ωB97M-V//r2SCAN+rVV10 gives the reaction [C2H3O2]* + RuCpEt(CO)2 → [C2H3O2]Ru(C5H5)Et(CO)* + CO (RuCpEt(CO)2 = dicarbonyl(cyclopentadienyl)(ethyl)ruthenium) at a full inhibitor layer of acetic acid (bound by AcOH + OH* → C2H3O2* + H2O; 3.4 per nm²), less one molecule per cell, on amorphous SiO2 with 4.1 OH per nm² (1.45 nm² cell) (remark: not checked against measurements; one patch of a glass that a learned potential made; the slab has a lower form) a final-state energy with products adsorbed, relative to reactants at infinite separation of 0.73 eV and a net reaction energy with reactants and products at infinite separation of 0.95 eV. ωB97M-V//r2SCAN+rVV10 predicts that the reaction F* + Hf(MeCp)2Me(OMe) → OMe* + Hf(MeCp)2MeF (Hf(MeCp)2Me(OMe) = methoxo(methyl)bis(methylcyclopentadienyl)hafnium) on amorphous Al₂O₃ slab terminated by 7.2 F per nm² (cell footprint 2.22 nm²) (remark: r2SCAN+rVV10 missed its lab check on barriers; a higher saddle may lie on the way; one patch of a glass that a learned potential made; the slab has a lower form) has an activation energy from the adsorbed state of 1.24 eV and a TS energy relative to separated reactants of -1.14 eV. transition-state theory on rev-vdW-DF2//r2SCAN+rVV10 gives the reaction Ru(EtCp)2 → Ru(EtCp)* + EtCp* (Ru(EtCp)2 = bis(ethylcyclopentadienyl)ruthenium) on bare NiSi(010) surface, indexed in Pnma with b as the shortest axis (surface cell area 1.13 nm², p = 10 Pa) (remark: this method missed its lab check on sticking probabilities; a higher saddle may lie on the way; crowded by its periodic images; the slab has a lower form) a log10 of the rate constant of the reverse reaction in s⁻¹ at 250 °C of -0.4 and a log10 of the probability of reaction per gas-surface collision at 250 °C of 0.0. r2SCAN+rVV10 predicts that a full inhibitor layer of bis(dimethylamino)dimethylsilane (bound by SiMe2(NMe2)2 → SiC4H12N* + C2H6N*) on bare cubic TaN(100), distorted (1.54 nm² cell, 1.3 molecules per nm²) (remark: its electronic state is in doubt) has an average Si-N bond length to the surface of 1.73 angstrom, an average N-Ta bond length to the surface of 2.40 angstrom, a mean Bader charge summed over the atoms of a molecule's largest adsorbed fragment of 0.76 e and a Δμ per cell vs. the uninhibited surface (positive for positive end outward) of 0.99 e Å. transition-state theory on optB88-vdW//r2SCAN+rVV10 predicts that the reaction [C6H6N]* + TiI4 → I* + [C6H6N]TiI3* at a full inhibitor layer of aniline (bound by aniline → C6H6N* + ½ H2; 4.5 per nm²) on clean TiN(100) (surface cell area 1.78 nm², p = 10 Pa) (remark: not checked against measurements; a higher saddle may lie on the way; from a constrained structure, not a true saddle; with estimated vibrations) has an Arrhenius activation energy referenced to the adsorbed state at 400 °C of 2.29 eV, a log10 of the first-order rate constant for reaction of the adsorbed species, in s⁻¹, at 400 °C of -4.9 and a log₁₀ of the forward reaction rate per surface site (s⁻¹) at 400 °C, back reaction ignored of -14.6. transition-state theory on r2SCAN+rVV10 gives the reaction C4H10N* + H2 → BuNH2 + H* at a full inhibitor layer of butylamine (bound by BuNH2 → C4H10N* + ½ H2; 2.5 per nm²) on Ru (0001), bare (surface cell area 1.57 nm², p = 10 Pa) (remark: this method missed its lab check on layers' densities and losses; a lower path may exist; the loss may only thin the layer) a log10 of the net turnover frequency in s⁻¹ at 150 °C, neglecting competing reactions of 0.0, a log10 of the net turnover frequency in s⁻¹ at 250 °C, neglecting competing reactions of 1.3, a log10 of the net turnover frequency in s⁻¹ at 350 °C, neglecting competing reactions of 1.7 and a log10 of the net turnover frequency in s⁻¹ at 450 °C, neglecting competing reactions of 2.0. transition-state theory on ωB97M-V//r2SCAN+rVV10 predicts that the reaction [C6H6N]* + HfCl4 → Cl* + [C6H6N]HfCl3 at a full inhibitor layer of aniline (bound by aniline + NH2* → C6H6N* + NH3; 3.8 per nm²) on aminated monoclinic HfO₂(001) with 3.8 × 10¹⁴ cm⁻² bridging NH₂ and 3.8 × 10¹⁴ cm⁻² bridging OH (surface cell area 1.06 nm², p = 10 Pa) (remark: not checked against measurements; no saddle was found; the products lie above the transition state; the slab has a lower form; with estimated vibrations) has a log10 of the probability of reaction per gas-surface collision at 250 °C of -9.3. r2SCAN+rVV10 gives the reaction HfCp2Me2 → HfC11H13* + CH3* (HfCp2Me2 = bis(cyclopentadienyl)dimethylhafnium) at a full inhibitor layer of aniline (bound by aniline → C6H6N* + ½ H2; 5.4 per nm²), less one molecule per cell, on bare Cu(111) (1.48 nm² cell) (remark: not checked against measurements; a surface atom is drawn up, over an unknown barrier; from a constrained structure, not a true saddle) a TS energy relative to separated reactants of 4.22 eV, an activation energy from the adsorbed state of 4.78 eV and a change in transition-state energy due to the inhibitor (inhibited − uninhibited, most favorable site on each) of 4.55 eV. transition-state theory on r2SCAN+rVV10 gives MoF6 adsorbed on a full inhibitor layer of aniline (bound by aniline → C6H6N* + ½ H2; 2.7 per nm²) on bare W(110) (1.48 nm² cell) (remark: not checked against measurements; with estimated vibrations) an activation energy of non-dissociative desorption at 400 °C (Arrhenius) of 2.43 eV, a log10 of the prefactor of molecular desorption in s⁻¹ at 400 °C of 16.6, a log10 of the rate coefficient for molecular desorption in s⁻¹ at 250 °C of -6.8, a log10 of the rate coefficient for molecular desorption in s⁻¹ at 400 °C of -1.6 and a log10 of the rate coefficient for molecular desorption in s⁻¹ at 550 °C of 1.7. transition-state theory on rev-vdW-DF2//r2SCAN+rVV10 predicts that the reaction O-H* + Ru(EtCp)(dmpd) → O-Ru(dmpd)* + EtCpH (Ru(EtCp)(dmpd) = (2,4-dimethylpentadienyl)(ethylcyclopentadienyl)ruthenium) on amorphous MoO3 with 4.1 OH per nm² (a model of molybdenum's native oxide) (1.46 nm² cell, gas at 10 Pa) (remark: this method missed its lab check on sticking probabilities; a spin crossing wasn't calculated; an approximate top, which may be no true saddle; an electron probably moves on adsorption; its electronic state is in doubt; one patch of a glass that a learned potential made; the adsorbed molecule is an ion; the path was followed in a higher electronic state; with estimated vibrations) has a log10 of the first-order rate constant for reaction of the adsorbed species, in s⁻¹, at 250 °C of -0.8. r2SCAN+rVV10 predicts that the reaction C3H4F3S* → C3H4F3* + S* at a full inhibitor layer of CF3C2H4SH (bound by CF3C2H4SH → C3H4SF3* + ½ H2; 5.9 per nm²) on Mo (110), bare (cell footprint 1.54 nm²) (remark: this method missed its lab check on layers' densities and losses; the products may lie far above their lowest places) has an energy change of reaction, with the products still adsorbed of -0.35 eV. r2SCAN+rVV10 predicts that tricarbonyl(trimethylenemethane)ruthenium adsorbed on a full inhibitor layer of butanethiol (bound by BuSH → C4H9S* + H*; 2.5 per nm²), less one molecule per cell, on clean TiC(100) (cell footprint 1.21 nm²) has a minimum O(molecule)–Ti(surface) distance of 2.03 angstrom, a minimum distance between carbon atoms of the molecule and surface carbon atoms of 1.46 angstrom, a z(Ru, precursor) − z(top heavy atom, undisturbed layer) of -1.6 angstrom and a sum of the Bader net atomic charges over the adsorbed molecule of -1.64 e.